Calculated properties

| formula | case | functional | remark | quadrupole coupling C_Q of ¹⁷O [MHz] | field-gradient asymmetry η |
|---|---|---|---|---|---|
| amorphous oxide with a metal composition of In:Ga:Zn = 2:1:3 | O atom (bonded to 2 In and 2 Zn; 2.96 Å from the defect) at an O vacancy holding one H (charge -1; as H on metal; the missing O was bonded to 1 In, 1 Ga and 1 Zn; nearest metals Zn at 1.7 Å, Ga at 1.7 Å, In at 2.3 Å, In at 2.8 Å and Zn at 3.2 Å) | DFT (r2SCAN) | such values missed their lab check; a learned potential made the glass; it may ionize in a larger cell; metals trap two of the electrons, and in HSE06 such forms are almost never as stable as charge +1 | -3.30 | 0.71 |